r2SCAN gives Na2HgSnS2Te2 (space group Fmm2) an energy of formation of -0.6 eV per atom.